| Formula | Symmetry | Case | Method | Result | measured |
|---|---|---|---|---|---|
| barium platinum iodide BaPtI$_{6}$ | #148 | - | DFT-r2SCAN | G 5 GPa; modulus of elasticity in tension 14 GPa | - |
| TiV$_{3}$ intermetallic | #129 | spin polarisation off | DFT-r2SCAN | volumetric mass density 5.85 g/cc; E$_{coh}$ 4.63 eV per atom; electronic density of states at the Fermi level N(E$_{F}$) 1.618 per eV per atom | - |
| YMn2Co4Ge6 | Cmmm, #65 | - | DFT-r2SCAN | heat of formation -0.2 eV per atom | - |
| RuSi$_{4}$P$_{4}$ | #1 | - | r²SCAN+rVV10 | G 97 GPa; modulus of elasticity in tension 233 GPa | - |
| HgZn$_{2}$SeS$_{2}$ (010) surface | #36 | - | r²SCAN+rVV10 | surface energy σ 0.5 J/m2 | - |
| HgCd4Te5 | R3m | - | a photovoltaic cell's simulation (drift-diffusion, with HSE06's gap and AMSET on r²SCAN's bands) | η$_{PV}$ (450 nm laser illumination) 16.2 %; fill factor under 450 nm laser illumination 76 %; short-circuit current density J$_{sc}$ normalized to laser irradiance at 450 nm 356 mA/W; Voc (450 nm laser) 0.60 V | - |
| CaFeSi$_{2}$O$_{6}$ | #15 | - | r²SCAN+U | bulk modulus B$_{0}$ 117 GPa | bulk modulus = 119 GPa (hedenbergite, K' assumed 4, DAC powder XRD) |
| indium aluminum oxide InAlO$_{3}$ | #194 | - | DFT-r2SCAN | bulk modulus B$_{0}$ 208 GPa | - |